Ag_Ni at the Σ5 (310)[001] STGB of CsCl-type NiAl, 0.78 nm² per solute atom; r2SCAN (remark: not checked against measurements); lowest segregation energy, referenced to a substitutional site in bulk NiAl (negative values favour segregation) -0.82 eV